Computed values

Calculations on chromium on the platinum site (Cr_Pt) in 1T-platinum diselenide (1 in 9) with rev-vdW-DF2 yield a lattice constant a of 3.761 Å, a lattice constant c of 5.068 Å, a mean distance from the doped site to its 6 nearest neighbours of 2.505 Å and a change in volume per atom of 0.340 %.

Calculations on P substituting for Ge (site 2 of 3) in Si2CGe (P3m1) (1 in 9) with PBEsol yield a lattice constant a of 3.412 Å, a lattice constant c of 17.74 Å, a mean distance from the doped site to its 4 nearest neighbours of 2.239 Å and a change in volume per atom of 0.073 %.